compound & system & theory & remark & result \\
\hline
amorphous As2Se3 & reaction As-Se + H2 → As-H + H-Se of one molecule with one As-Se bond, at one 2.46 Å bond picked as typical, with the attacked As bonded to 3 Se, and the leaving Se to 1 Se and 1 As at an angle of 108° to the bond & r²SCAN+rVV10 & a learned potential made the glass & zero-point contribution to the precursor-state energy (referenced to the gas-phase molecule and pristine glass) 0.11 eV; zero-point energy correction to the reaction energy (relative to the free gas and the empty glass) 0.14 eV \\
amorphous Si28B6P4O75 (BPSG, 3 B : 2 P : 14 Si) & reaction Si-O + H2S → Si-SH + H-O of one molecule with one Si-O bond, one site chosen for a low-lying TS, d(Si–O) = 1.62 Å, ∠Si–O–Si = 144°, 4 O on the attacked Si, 2 Si on the leaving O & r²SCAN+rVV10 & the glass is a bond-switching model & zero-point contribution to the precursor-state energy (referenced to the gas-phase molecule and pristine glass) 0.06 eV; ΔZPE‡ relative to the separated gas molecule and glass host -0.01 eV; zero-point energy correction to the reaction energy (relative to the free gas and the empty glass) 0.13 eV \\